Q: What does rev-vdW-DF2 give for lutetium oxide bromide [Pmmn]?
A: The calculated direct band gap is 4.389 eV.

Q: What does PBEsol give for PdCo₃ [Pmmn]?
A: The bulk elastic modulus is 227 GPa.

Task: estimate the LDA result for Mn₄W₂GeSi [P4/mmm] (remark: doubtful: it includes the strain energy of another functional's geometry).
Answer: formation energy per atom -0.18 eV atom⁻¹

Task: estimate the optB88-vdW result for orthorhombic MnCoSi [Pnma] (+3% biaxial strain in the (001) plane).
Answer: total magnetic moment per atom 1.13 μ_B/atom

Task: estimate the SevenNet-0 (machine-learned potential) result for Hf2Ga3Si [Fddd].
Answer: arithmetic mean of the Voigt and Reuss shear moduli 28.96 GPa, Young's modulus (Voigt–Reuss–Hill average) 79.71 GPa, Poisson's ratio (Voigt–Reuss–Hill average) 0.376, polycrystalline longitudinal sound velocity 3.937 km s⁻¹, isotropic aggregate V_S 1.754 km s⁻¹ and Debye characteristic temperature from elastic data 227.1 K

Task: estimate the PBEsol result for MnCaO₂ [P4/mmm] (spins parallel).
Answer: lattice parameter a 3.804 Å, cell length c 3.208 Å, crystal density 4.544 g/cm3 and average nearest-neighbor distance ⟨d_NN⟩ 2.048 Å

Q: What does SevenNet-l3i5 (machine-learned potential) give for AuNi₂Mn₂ [P4/mbm] (remark: doubtful: it relaxed to a cell whose proportions differ from the given one's by over 8%)?
A: The wavenumber of the lowest-lying optical phonon at the Brillouin zone centre (negative if imaginary) is -59.34 1/cm.

Task: estimate the HSEsol result for Rb2SeBr6 [Fm-3m] (on the lattice of Rb2SeCl6).
Answer: calculated direct band gap 2.552 eV and direction-averaged hole mass m_h (harmonic mean) 1.066 m_e

Q: What does HSE06 give for Cs2LiVI6 [P-3m1] (+3% uniaxial strain along [0001], other dimensions held)?
A: The maximum local spin moment is 1.994 Bohr magnetons.

Q: What does SCAN give for GaSc₅N₆ [C2/m] (remark: doubtful)?
A: The m_e* is 0.32 m_e.

Task: estimate the PBEsol+DMFT result for nickel(II) niobate [P4₂/mnm].
Answer: largest persistent d-electron local moment in the paramagnet 1.848 Bohr magnetons and largest instantaneous d-shell magnetic moment 1.895 Bohr magnetons

Task: estimate the r2SCAN result for In3PAs2 [P4/mmm] (on the lattice of In3PSb2).
Answer: average DOS within approximately ±0.2 eV of the Fermi level 0.644 states/eV per atom

Q: What does WC give for hematophanite (Fe₃Pb₄O₈Cl)?
A: The total magnetic moment per atom is 0.81 μ_B/atom.

Task: estimate the PBEsol+DMFT result for Co2AuSn4 [R-3m] (at 2.5 GPa).
Answer: largest persistent d-electron local moment in the paramagnet 0.133 Bohr magnetons, largest instantaneous d-shell magnetic moment 1.335 Bohr magnetons and mass enhancement factor 1.256

Q: What does WC give for Co₂MnCrZr₂ [Cmcm] (remark: doubtful)?
A: The calculated bandgap energy is 0.00 eV.

Q: What does HSE06+D3 give for KSbI₄ [C2/m] (+1.5% biaxial strain in the (100) plane)?
A: The lattice parameter a is 13.92 Å, the lattice constant b is 4.529 Å, the cell length c is 8.836 Å, the crystal density is 4.108 g/cm3, the average nearest-neighbor distance ⟨d_NN⟩ is 3.105 Å and the shortest I–neighbor distance in the first coordination shell is 2.997 Å.

Task: estimate the HSE03 result for caustic potash [R3m].
Answer: calculated bandgap energy 5.04 eV

Task: estimate the LDA result for ZnHg₃S₂Se₂ [P3m1] (-0.5% uniaxial strain along [1-100]).
Answer: strain energy per atom 0.097 meV per atom and tension-positive uniaxial stress -0.210 GPa

Q: What does PBEsol+SOC give for Ru₂PuSi₂ [Fmmm] (+2.4% biaxial strain in the (001) plane) (remark: not the ground state)?
A: The total magnetic moment per atom is 0.00 μ_B/atom.

Task: estimate the HSE06+D3(BJ) result for C10H8Br2Cl2Bi2Pt [P-1].
Answer: calculated bandgap energy 0.48 eV

Q: What does SevenNet-l3i5 (machine-learned potential) give for vanadium hemicarbide [P3̄m1] (on the lattice of Ta2C)?
A: The single-crystal elastic constant C11 is 114.0 GPa, the single-crystal elastic constant C12 is -13.15 GPa, the single-crystal elastic constant C13 is -73.82 GPa, the single-crystal elastic constant C33 is -13.36 GPa and the single-crystal elastic constant C44 is 27.72 GPa.

Q: What does PET-MAD-S 1.6 (machine-learned potential) give for WNbTi₂C₃ [Cm] (+1.2% biaxial strain in the (001) plane)?
A: The volume is 11.8 Å³ per atom.

Task: estimate the r2SCAN result for NbVCN [C2/m] (at 9 GPa).
Answer: volume 9.8 Å³ per atom

Task: estimate the SevenNet-0+D3(BJ) (machine-learned potential) result for C₂F₆Hg₂O₆S₂ [P1̄] (at 6 GPa).
Answer: wavenumber of the lowest-lying optical phonon at the Brillouin zone centre (negative if imaginary) 34.16 1/cm

Task: estimate the PET-OMat-S+D3(BJ) (machine-learned potential) result for ScAgMgSe₃ [Cm].
Answer: arithmetic mean of the Voigt and Reuss shear moduli 6.52 GPa, Young's modulus (Voigt–Reuss–Hill average) 18.75 GPa, Poisson's ratio (Voigt–Reuss–Hill average) 0.439, polycrystalline longitudinal sound velocity 3.740 km s⁻¹, isotropic aggregate V_S 1.232 km s⁻¹ and Debye characteristic temperature from elastic data 139.7 K

Task: estimate the mBEEF result for PdIrBa₂O₆ [Fm3̄m] (on the lattice of Ba2IrNiO6).
Answer: average DOS within approximately ±0.2 eV of the Fermi level 1.284 states/eV per atom

Q: What does r2SCAN give for In₆P₂AsSb₃ [P3m1]?
A: The arithmetic mean of the Voigt and Reuss shear moduli is 24.22 GPa, the Young's modulus (Voigt–Reuss–Hill average) is 62.78 GPa, the single-crystal elastic constant C11 is 84.37 GPa, the single-crystal elastic constant C12 is 38.66 GPa, the single-crystal elastic constant C13 is 27.66 GPa and the single-crystal elastic constant C33 is 104.9 GPa.

Q: What does MACE-MPA-0 (machine-learned potential) give for PbSr₂Sb₂ [Cmc2₁]?
A: The arithmetic mean of the Voigt and Reuss shear moduli is 13.48 GPa, the Young's modulus (Voigt–Reuss–Hill average) is 35.04 GPa, the Poisson's ratio (Voigt–Reuss–Hill average) is 0.299, the polycrystalline longitudinal sound velocity is 2.870 km s⁻¹, the isotropic aggregate V_S is 1.536 km s⁻¹ and the Debye characteristic temperature from elastic data is 154.1 K.

Q: What does vdW-DF-cx give for PtTeSe [P3̄m1]?
A: The calculated bandgap energy is 0.00 eV.

Task: estimate the r2SCAN result for SnWSr₄O₈ [P4/mmm] (+1.5% uniaxial strain along [100]).
Answer: average DOS within approximately ±0.4 eV of the Fermi level 0.199 states/eV per atom, strain energy per atom 2.268 meV per atom and tension-positive uniaxial stress 3.464 GPa

Task: estimate the PET-OMat-S (machine-learned potential) result for Zn₄Cd₄Se₇Te [Pmm2].
Answer: bulk elastic modulus 47 GPa

Q: What does SevenNet-l3i5 (machine-learned potential) give for MoV₁₁ [Immm] (+1.5% uniaxial strain along [010])?
A: The volume is 13.7 Å³ per atom.